Calculated properties

- Mo in place of one Al atom 4.7 Å below the Al(111) surface: r²SCAN+rVV10 on rescaled rev-vdW-DF2 geometries (remark: the same calculation in rev-vdW-DF2 missed its lab check on pure metals) Mo_Al defect formation energy with chemical potentials from solid Mo and solid Al -1.00 eV
- Co/Si-terminated CoSi(100) with one Co atom 0.9 Å below the surface replaced by B, B relaxes off the site: r²SCAN+rVV10 on rescaled rev-vdW-DF2 geometries (remark: the same calculation in rev-vdW-DF2 missed its lab check on pure metals; the slab may have a lower magnetic state; the clean slab may be magnetic) energy to replace one cobalt atom with boron, referred to gaseous BH3 less 3/2 H2 and to ferromagnetic solid cobalt 1.22 eV